[LDA] ZrTi2SnSe8 (P2): calculated VBM–CBM gap = 0.0 eV
[vdW-DF] orthorhombic intermetallic HfCoGa2 (Cmcm), (100) biaxial strain, ε∥ = +2%, ε⊥ = 0: calculated VBM–CBM gap = 0.0 eV
[HSE] tetragonal rubidium monouranate (I4/mmm): calculated VBM–CBM gap = 3.8 eV
[M06] InGa3Te2Se2 (Cm), -3% uniaxial strain along [010]: calculated VBM–CBM gap = 1.6 eV
[HSE12] monoclinic CsRbK4Br6 (cesium rubidium potassium bromide) (C2/m): calculated VBM–CBM gap = 5.8 eV
[HSE] cubic Pb3HgS4 (lead mercury sulfide) (P-43m): calculated VBM–CBM gap = 0.7 eV
[HISS] orthorhombic intermetallic Rh2Cu3Pt3 (C222), keeping the Rh2Ir3Pt3 lattice: calculated VBM–CBM gap = 0.0 eV
[LDA] trigonal Hf2SnSe3Te3 (P3m1): calculated VBM–CBM gap = 0.0 eV